Simulation summary

We ran r²SCAN+rVV10 on La4IrTe3 (P2/c) and found that its plasma frequency is 1.18 eV, its rms Fermi velocity is 1.76 ×10⁵ m/s, its resistivity times mean free path is 67.7 ×10⁻¹⁶ Ω m², its lowest plasma frequency is 1.03 eV, its highest plasma frequency is 1.26 eV and its resistivity times mean free path along best axis is 58.9 ×10⁻¹⁶ Ω m². When BaGaSb3 (Cc) is calculated with r²SCAN+rVV10, the nearest neighbours (Ga–Sb) is 2.63 Å and the nearest neighbours (Ba–Sb) is 3.40 Å.